{"compound": "Ta2O5", "space_group": "Cmmm", "system": "(110) surface, 11.0 Å film", "method": "DFT (PBE)", "remark": "doubtful: it includes the strain energy of another functional's geometry", "surface energy [J/m²]": 0.59}
{"compound": "(001) In surface", "space_group": "I4/mmm", "system": "8.6 Å thick film", "method": "PBE+D3(BJ)", "remark": "doubtful: it includes the strain energy of another functional's geometry", "surface energy [J/m²]": 0.65, "observed": "In (I4/mmm): mean surface energy 0.63 J/m² (generally measured just below melting point)"}
{"compound": "(110) HfSnS4 surface", "space_group": "I41/a", "system": "4.4 Å thick film", "method": "DFT (PBE)", "⟨dNN⟩ [angstrom]": 2.389, "film thickness (nucleus to nucleus) [angstrom]": 3.187, "minimum distance between any two atoms [angstrom]": 2.320}
{"compound": "KNa4CuSb2", "space_group": "R-3m", "method": "DFT (PBEsol)", "remark": "doubtful", "electron band mass [m0]": 0.15}